According to PBEsol, α-LiAlO2 (space group R-3m) (remark: doubtful: it includes the strain energy of another functional's geometry) has a ΔE_f of -2.83 eV/atom. As measured, LiAlO2 (phase not stated) has a formation enthalpy of -1189.6 kJ/mol (298 K).
According to r2SCAN, GaAl3Sb2As2 (space group Amm2) has a ΔE_f of -0.38 eV/atom.